## isolated neutral Cs–Ta diatomic system, lowest electronic state found, relative to the separate atoms
scalar-relativistic Hartree-Fock results
remark: not checked against measurements
two-body interaction energy at 0.9 Å separation: 503.5 eV
two-body interaction energy at 1 Å separation: 327.5 eV
two-body interaction energy at 1.1 Å separation: 217.3 eV

## monoclinic HfO2 [P21/c], C on O's site next to Nb on Hf's site, charge +3, at a 3-fold site of O, C1 symmetry
r²SCAN results
remark: the structure may be metastable in r2SCAN
average distance between the defect C atom and 2 neighboring O atoms: 1.495 angstrom
net spin magnetic moment: 0 μ_B

## aluminium
PBEsol + Boltzmann transport with electron-phonon scattering results
remark: the same calculation in r2SCAN missed its lab check on Hall coefficients for a constant mean free path
low-field Hall coefficient R0 at T = 295 K: -0.274 ×10⁻¹⁰ m³/C
μ_Hall (T = 295 K, e-ph scattering only): 12 cm² V⁻¹ s⁻¹

## gas-phase bond fission of BH₂(CF₃) yielding BH(CF₃) + H
PBE0-D3(BJ)//ωB97X-D3(BJ) results
remark: not checked against measurements
dissociation energy at 0 K: 4.38 eV